| compound | symmetry | case | theory | remark | result |
|---|---|---|---|---|---|
| reaction [Pt(OH)(H₂O)₃]⁺(aq) ⇌ [Pt(OH)₂(H₂O)₂](aq) + H⁺(aq) | - | - | LC-ωPBE-D3(BJ)/SMD//B3LYP-D4 with no outer waters and a literature proton hydration energy | the same calculation in ωB97M-V/SMD missed its lab check; the method's mean absolute error on like measurements is 4.1 log units | pKa (25 °C) 4.2 |
| gaseous RhO2 | - | name: rhodium dioxide | ωB97M-V//ωB97X-D3(BJ) | not checked against measurements; the double hybrid and the other functionals disagree; spin-contaminated | vertical IP 9.97 eV; first adiabatic ionization energy 9.96 eV |
| amorphous InGaZnO4 | - | O atom (bonded to 1 In, 2 Ga and 1 Zn; 2.85 Å from the defect) at interstitial H (charge -1; as H on metal; nearest metals Zn at 1.6 Å, Zn at 1.7 Å, Ga at 2.5 Å, Ga at 2.8 Å and In at 3.5 Å) | HSE06 on r2SCAN geometries | such values missed their lab check; a learned potential made the glass; usually not the lowest form at this charge; includes a lasting rearrangement of the glass | nuclear quadrupole coupling constant C_Q of ¹⁷O -3.13 MHz |
| monoclinic ZrO2 | P21/c | Ge on Zr's site, charge +1, spin 1/2, about C1 symmetry, nucleus: Zr with 7 O at 2.02 to 2.29 Å, 2.14 Å from the atom with the most spin | PBEsol on HSE06 geometries | the isotropic part is numerically unsure by about 3 MHz; the isotropic part lacks core polarization | isotropic hyperfine parameter a for zirconium-91 9.35 MHz |
| the gas-phase dissociative electron attachment e⁻ + Mo(CO)(PH3) → Mo(PH3)⁻ + CO | - | - | CCSD(T)//ωB97X-D3(BJ) | not checked against measurements; some of this molecule's thresholds have a large triples correction; a ground state's spin is unsure; the neutral has a lower form | thermodynamic energy threshold E_thr at 0 K 0.84 eV |
| beta-Si₃N₄ | - | hydrogen-oxygen pair (Hᵢ–Oᵢ), net magnetization 1 μB (q = -2), 0 μB (q = -3), metastable geometry for q = -2 | HSE06 | one charge is never the lowest (negative U); the pair isn't bound at some charges; such barriers missed their lab check, and real ones can be far lower | classical electron capture barrier at charge -2 from the configuration coordinate diagram 0.31 eV; Marcus electron-capture barrier, q = -2 0.42 eV; Marcus barrier for hole capture in charge state -3 0.23 eV |
| (100) face of copper with one nitrogen atom incorporated substitutionally in its first atomic layer | - | N does not stay on-site when relaxed | RPBE on rescaled rev-vdW-DF2 geometries | the same calculation in rev-vdW-DF2 missed its lab check on pure metals | ΔE for host + NH₃(g) → host with N in place of one Cu + 3/2 H₂(g) + Cu(s) 2.48 eV; segregation energy relative to the equivalent site 5.4 Å below the surface (negative if this site is favored) -1.29 eV |
| gas-phase dissociation Ti(NEt2) → Ti + NEt2 | - | - | ωB97M-V//ωB97X-D3(BJ) | not checked against measurements; a ground state's spin is unsure | BDE at 0 K 2.66 eV |